DFT results

Crystal, Space group, Case, Theory, Remark, Result, experimental value
double perovskite LiSr2ReO6, Fm-3m, -, r2SCAN+SOC, doubtful, hole effective mass (harmonic mean over directions) 1.687 m0, -
TaNbCN, P3m1, -1.2% biaxial strain in the (11-20) plane, DFT-PBEsol, -, lattice strain Δd/d0 of the (11-20) planes 2.025 %, -
AuCuSn2, P-3m1, -, DFT-PBEsol, -, bulk modulus B0 93 GPa, -
Nb2MnB2, P4/mbm, -, MACE-MPA-0 (machine-learned potential), -, bulk modulus B0 283 GPa, -
K3TaNb2O9, Amm2, +4.5% biaxial strain in the (100) plane, DFT (r2SCAN), -, mean atomic volume 14 Å³ per atom, -
ordered PbS0.5Se0.5, P4/nmm, started as Pmn21, WC, doubtful: it includes the strain energy of another functional's geometry, formation energy per atom -0.5 eV per atom, -
Cu3Cl2Br, Immm, -, PET-OMat-S (machine-learned potential), -, formation energy per atom -0.3 eV per atom, -
Cd2Ta2O7, Fd-3m, +2.25% shear strain between [001] and [110], HSE06@PBE, -, computed band-gap energy 3.6 eV, unstrained Cd2Ta2O7 (Fd-3m): band gap = 3.35 eV
ordered InSe0.5S0.5, P-6m2, +1% biaxial strain in the (0001) plane, PBE+D3(BJ), without LO-TO splitting, highest phonon wavenumber at q = 0 (without LO–TO splitting) 268 1/cm, -
ordered Sn0.75Ge0.25O, Cm, -, rVV10, -, longest Ge–X distance (X = first-shell neighbor) 1.982 Å, -
rock-salt BN, -, -, MS2, -, formation energy per atom 0.6 eV per atom, BN (phase not stated): formation enthalpy = -254.4 kJ/mol (298 K)
SnGePCl, -, "sheet, +2.25% biaxial strain in its plane", rev-vdW-DF2, -, computed band-gap energy 1.2 eV, -
Ti2NbN3, Pmmn, -, DFT-PBEsol, -, mean atomic volume 10 Å³ per atom, -
C7Sn, Cm, -, DFT-PBEsol, -, mean atomic volume 10 Å³ per atom, -
In4BP3Sb2, Cm, -, PET-OMat-S+D3(BJ) (machine-learned potential), -, lowest optical phonon frequency at Γ (imaginary shown as negative) -96.86 1/cm, -
NaLiTa2Se6, R3, -, DFT (r2SCAN), doubtful: it includes the strain energy of another functional's geometry, formation energy per atom -0.9 eV per atom, -